formula  space group  system  method  result
CaIrPtSiGe  P21/m  2 + 2 superlattice  DFT (r2SCAN)  mean distance from Si to its 4 nearest neighbours 2.425 Å; mean distance from Ge to its 4 nearest neighbours 2.488 Å
PbSi$_5$  P2$_1$/m  -  DFT (r2SCAN)  mean distance from Si to its 4 nearest neighbours 2.430 Å
RhSiS  P2$_1$/c  -  DFT (r2SCAN)  mean distance from Si to its 4 nearest neighbours 2.377 Å
ordered HfSi$_{0.5}$Ge$_{0.5}$O$_4$  P2/c  superlattice with 2/2 periodicity  hybrid DFT (HSE06)  mean distance from Si to its 4 nearest neighbours 1.629 Å; mean distance from Ge to its 4 nearest neighbours 1.729 Å